Simulation summary

Na₂Pd₃Si (R3̄m) / r2SCAN / colour CIELAB (L*) 76 / colour CIELAB (a*) -3 / colour CIELAB (b*) 4 / colour CIELAB (C*) 5
HfZrTiAg (P4mm) / r2SCAN / colour CIELAB (L*) 84 / colour CIELAB (a*) 2 / colour CIELAB (b*) 7 / colour CIELAB (C*) 7
Sc₄Rh₇Si₆ (Im3̄m) / r2SCAN / colour CIELAB (L*) 77 / colour CIELAB (a*) 2 / colour CIELAB (b*) -1 / colour CIELAB (C*) 2
La₂ZrRh₄As₃ (P4̄m2) / r2SCAN / colour CIELAB (L*) 73 / colour CIELAB (a*) 3 / colour CIELAB (b*) -1 / colour CIELAB (C*) 3